Simulation summary

* molybdenum(IV) sulfide (P6₃/mmc), 2H polytype, in tension along [2-1-10], other stresses relaxed: r²SCAN+rVV10 (remark: the structure may change to another form before the highest stress) gap between the layers (at 15.3% tensile strain) 3.035 Å, gap between the layers (at 15.6% tensile strain) 2.964 Å, gap between the layers (at 15.9% tensile strain) 2.926 Å, gap between the layers (at 16.2% tensile strain) 2.950 Å, gap between the layers (at 16.9% tensile strain) 2.965 Å, gap between the layers (at 17.5% tensile strain) 2.937 Å